DFT results

formula & system & functional & remark & smallest bonded Ru–Ru distance [Å] & upper end of the Ru–Ru bond-length range [Å] & Ru(surface)-Cl(adsorbate) bond distance [Å] \\
\hline
Ru(0001) surface with a 1/4 ML p(2×2) oxygen adlayer in hcp hollow sites & surface Ru atom (bonded to 9 Ru, and to Cl of the adsorbate; 1.2 Å below the adsorbate-free surface's top heavy atom) beside intact adsorbed SiMeCl3, surface coverage 0.99 nm⁻² & r²SCAN+rVV10 & at best metastable, as a reacted form is lower & 2.58 & 2.72 & 2.60 \\